DFT results

According to r2SCAN, ScFeAl (space group Amm2) has a shear modulus of 70 GPa and a Young's modulus of 170 GPa.
According to r2SCAN, Zn2SiSe4 (space group I-42m) has a bulk modulus of 43 GPa.
According to an optimally tuned hybrid with spin-orbit coupling, BaBi2O6 (space group P-31m) has a calculated band gap of 3.39 eV. When it is measured, the optical gap is 2.6 eV (diffuse reflectance).
At the r2SCAN+rVV10 level, Sc2MgHf (space group Pmm2) (remark: the magnetic order is undecided) shows a largest atomic moment of 0.52 μB, a magnetisation of 0.04 T, a size of the spin polarisation at Fermi level of 12 % and a lead of parallel spins over the best other order of -4 meV per magnetic atom.
At the HSE06 with spin-orbit coupling where it matters, over all directions level, Sm2HgO4 (space group C2/m) (remark: without spin-orbit coupling) shows a mean electron effective mass of 1.21 m_e.
According to r2SCAN0, F40In8Mg7Mo (space group P-1) has a density of 4.38 g/cm³ and an energy above competing phases of 68 meV/atom.
According to r2SCAN+rVV10, NbSe3 (space group P21/m) has a formation energy of -0.80 eV/atom.
At the r2SCAN+rVV10 level, AlNOZn (space group Pmc2_1) shows a density of 4.64 g/cm³, an energy above competing phases of -3 meV/atom and a cohesive energy of 5.00 eV/atom.
At the r2SCAN+rVV10 level, β′-As2Te3 (space group P21/m) shows a formation energy of 0.01 eV/atom. In experiments on As2Te3 (C2/m), the formation enthalpy is -9 kcal/mol (298 K).
At the PBEsol level, a (110)-oriented surface of L12 Rh3Ta shows a work function of 4.40 eV.
According to PBEsol, CaRhSi3 (space group I4mm) has a density of 4.47 g/cm³, an energy above competing phases of -14 meV/atom and a states at Fermi level of 0.38 per eV per atom.
At the r2SCAN level, Ba3NaO6V (space group R-3c) shows a net magnetic moment of 0.00 μB/atom.